DFT results

Compound; Symmetry; Case; Theory; Result
thortveitite-type indium germanate; -; Bi substituting for Ge, 1 out of 6; PBEsol; substitution energy 3.68 eV
MgSc₄PtCu₂; R-3m; -; r²SCAN+D3(BJ)-ATM; calculated band gap 0.00 eV
Zr5Pb3Sn; P63/mcm; In substituting for Sn, 1 in 4; LAK; density of states within about 0.4 eV of the Fermi level 0.560 states/eV per atom
YBiO₂I₂; P4mm; -; BEEF-vdW; lowest optical phonon at the zone centre (negative if imaginary) 36.50 cm⁻¹
ordered In₀.₆₂₅Ga₀.₃₇₅N; Pm; Al substituting for In (site 3 of 5), 1 out of 10; DD-RSH-CAM; "calculated widest gap near the Fermi level 1.608 eV; calculated gap between filled and empty levels 1.608 eV"
Ti₂PtNiAl₂; P-6m2; (11-20) face, film 6.5 angstroms in thickness; r²SCAN+rVV10; work function 4.82 eV
MgS; P42/mnm; -; HSE06; "shear modulus (Hill average) 14.63 GPa; Young's modulus (Hill average) 40.30 GPa; elastic constant C11 58.88 GPa; elastic constant C12 48.77 GPa; elastic constant C13 47.65 GPa; elastic constant C33 99.54 GPa"
NiPdSn₈; C222; -; PBEsol; "density of states within about 0.4 eV of the Fermi level 0.404 states/eV per atom; energy of mixing from PdSn4 and NiSn4 in the Ccce structure -0.376 meV/atom"